Within HSE06-D3(BJ)//r2SCAN+rVV10, the etch step (*O)2SiF2 + HF(g) + NH3(g) → (*O)SiF3 + *OH + NH3(g) (HF breaking the Si-O back bond, with NH3 as the proton's relay; once the site has reacted with 1 HF) on α-quartz SiO<sub>2</sub>(10-10) surface with 7.6 vicinal Si-OH groups per nm² (simulation cell of 1.31 nm²) (remark: not checked against measurements; a proton is already shared or passed in the adsorbed state) is found to have a simultaneous adsorption energy of both reactant molecules (below zero when bound) of -1.65 eV.